Simulation summary

tetragonal AuIn4Ni (P4/mmm, no. 123) | DFT (PBEsol) | bulk modulus 85 GPa
trigonal Cu2LaLuO4 (P-3m1, no. 164) | SevenNet-l3i5+D3(BJ) (machine-learned potential) | bulk modulus 108 GPa
monoclinic AuBr2ClK4 (P2/m, no. 10) | PET-OMAD-S (machine-learned potential) | bulk modulus 13 GPa
Sn3Ge8Si (P3m1) | PET-MAD-S 1.6 (machine-learned potential) | bulk modulus 56 GPa
tetragonal BCu2GaSe4 (I-4, no. 82) | DFT (PBEsol) | bulk modulus 84 GPa
tetragonal Cu2KSbSe4 (I-42m, no. 121) | hybrid DFT (HSE06) | bulk modulus 36 GPa
Hg3Zn2Se5 (R3m) | PET-MAD-S 1.6 (machine-learned potential) | bulk modulus 51 GPa
hexagonal AgHf4N2Sn (P-6m2, no. 187) | DFT (PBEsol) | bulk modulus 163 GPa
CaLaPdGa (F-43m) | hybrid DFT (HSE06) | bulk modulus 56 GPa
Li2AlBSe4 (I-4) | PET-MAD-S 1.6 (machine-learned potential) | bulk modulus 46 GPa
CdHgZn2Se4 (I-4) | Stillinger-Weber (force field) | bulk modulus 59 GPa
rhombohedral ordered In0.6Al0.4P0.8As0.2 (R3m, no. 160) | GFN1-xTB (tight binding) | bulk modulus 67 GPa
Sc2SeTe (R-3m) | DFT (PBEsol) | bulk modulus 79 GPa
Cd2HgZnSe4 (Amm2) | PET-OMAD-S (machine-learned potential) | bulk modulus 53 GPa
monoclinic C4Ti2V3 (C2/m, no. 12) | DFT (PBEsol) | bulk modulus 241 GPa
triclinic PdPt2S4SeTe (P1, no. 1) | rVV10 | bulk modulus 54 GPa
rhombohedral ordered Cd0.2Zn0.8S0.6Se0.4 (R3m, no. 160) | DFT (PBEsol) | bulk modulus 68 GPa
hexagonal scandium monotelluride (P-6m2, no. 187) | PET-OMAD-S (machine-learned potential) | bulk modulus 69 GPa
triclinic ordered KSbS0.5Se1.5 (P1, no. 1) | GAM | bulk modulus 12 GPa
P2Se (P21/m) | DFT (LDA) | bulk modulus 38 GPa
cubic C4NbV3 (Pm-3m, no. 221) | hybrid DFT (HSE06) | bulk modulus 335 GPa
MgScCo3Ni (R3m) | PET-OMat-S (machine-learned potential) | bulk modulus 124 GPa
orthorhombic Ag2S4SiSr (I222, no. 23) | DFT (PBEsol) | bulk modulus 55 GPa
tetragonal Al3NiPtRh (P4mm, no. 99) | DFT (PBEsol) | bulk modulus 195 GPa
orthorhombic CuLa2PtZn4 (Amm2, no. 38) | PET-MAD-S 1.6 (machine-learned potential) | bulk modulus 76 GPa
monoclinic ordered AgAlS1.5Te0.5 (C2, no. 5) | MACE-MPA-0 (machine-learned potential) | bulk modulus 48 GPa
trigonal Cd4Mg2S3Se3 (P3m1, no. 156) | PET-MAD-S 1.6 (machine-learned potential) | bulk modulus 54 GPa
cubic O4Y2Zn (Fd-3m, no. 227) | DFT (PBEsol) | bulk modulus 129 GPa
SrZn3Al4 (P4/mmm) | DFT (PBEsol) | bulk modulus 68 GPa
tetragonal Bi2In4SbSe (I-42m, no. 121) | DFT (PBEsol) | bulk modulus 37 GPa
trigonal Al2NiTi (P3m1, no. 156) | DFT (PBEsol) | bulk modulus 117 GPa
tetragonal Au5GeSb (P4/mmm, no. 123) | MACE-MPA-0 (machine-learned potential) | bulk modulus 95 GPa